Computed values

compound	symmetry	case	functional	remark	result	measured
Sr6Al2O	Fm-3m	-	MACE-MPA-0 (machine-learned potential)	-	bulk modulus B0 25 GPa	-
VAg3	P63/mmc	-	PBEsol	-	magnetic moment per atom 0.00 Bohr magnetons per atom	-
CaMnF6	Fm-3m	-	r²SCAN	-	magnetic moment per atom 0.38 Bohr magnetons per atom	-
LiIrGe2O6	R3	-	HISS	-	volume per atom 9.4 Å3/atom	-
Ag2B2S2TeSe	C2	-	AM05	doubtful: it includes the strain energy of another functional's geometry	heat of formation -0.06 eV/atom	-
ZrAgZn	P-62m	-	LDA	-	heat of formation -0.15 eV/atom	-
RbKSrCr2O8	R3m	+4.5% biaxial strain in the (0001) plane, other dimensions held	HLE16	doubtful	directional harmonic mean hole mass ⟨1/mh*⟩⁻¹ 5.506 m_e	-
Mn5Pd	Amm2	-	SevenNet-0 (machine-learned potential)	-	volume per atom 11.9 Å3/atom	-
Al4CO4	Cmc21	+1% uniaxial strain along [100], other dimensions held	v2-sregTM	-	absorption edge at α = 10 μm⁻¹ 5.157 eV; reflectance at 589 nm 9.383 %; refractive index n (λ = 589 nm) 1.883; extinction coefficient k at 589 nm 0.000; refractive index n (λ = 193 nm) 2.361; extinction coefficient k at 193 nm 0.804	unstrained Al4CO4 (orthorhombic): refractive index 2.01 (at 589 nm, greatest principal value)
β-GaS	-	shear strain of +2.25% between the [11-20] and [1-100] directions	r2SCAN+rVV10	-	computed energy band gap 1.93 eV	unstrained GaS (P63/mmc): band gap 2.5 eV
Ag2CuAu9	C2/m	+1.5% biaxial strain in the (100) plane	r²SCAN	-	maximum first-shell bond length around silver 2.963 angstrom; relative change in the (100) interplanar spacing -1.753 %	-
Fe7Ru	Fm-3m	-	r2SCAN+rVV10	-	magnetic moment per atom 2.66 Bohr magnetons per atom	-
BaCaSeTe	Cm	-	PBEsol	-	volume per atom 33.2 Å3/atom	-
Mg5RhAg	P4/mmm	-	HSE12s	without LO-TO splitting	top zone-centre optical mode 301 cm⁻¹	-
CH3N3O2Se	P-1	-	r2SCAN+D3(BJ)-ATM	-	heat of formation 0.06 eV/atom	-
M'-LuTaO4	P2/c	+2% biaxial strain in the (100) plane	r²SCAN	-	maximum first-shell bond length around lutetium 2.699 angstrom; relative change in the (100) interplanar spacing -1.132 %	-